First-principles data

alpha-aluminium oxide, C_O–Cu_i, charge 0, spin 1/2, about C1 symmetry, nucleus: Cu with 1 C at 1.91 Å, 5 O at 2.04 to 2.10 Å and 2 Al at 2.21 to 2.23 Å, part of the defect and with the most spin | r²SCAN on HSE06 geometries (remark: transition-metal guests' couplings missed their lab check; the orbital term is left out, and may be large) | ⁶³Cu anisotropic hyperfine constant b (A∥ = a + 2b) 173 MHz
monoclinic hafnium dioxide (P21/c), In_Hf–Cu_i, charge +1, spin 1/2, about C1 symmetry, nucleus: Cu with 4 O at 1.90 to 1.93 Å, 1 In at 2.51 Å and 1 Hf at 2.58 Å, part of the defect and with the most spin | PBEsol on HSE06 geometries (remark: transition-metal guests' couplings missed their lab check; the orbital term is left out, and may be large) | ⁶³Cu anisotropic hyperfine constant b (A∥ = a + 2b) -206 MHz
wurtzite ZnO (P63mc), Cu on Zn's site next to Li on Zn's site, charge 0, spin 1, about Cs symmetry, nucleus: Cu with 4 O at 1.85 to 1.92 Å, part of the defect and with the most spin | r²SCAN on HSE06 geometries (remark: transition-metal guests' couplings missed their lab check; the orbital term is left out, and may be large) | ⁶³Cu anisotropic hyperfine constant b (A∥ = a + 2b) -36.6 MHz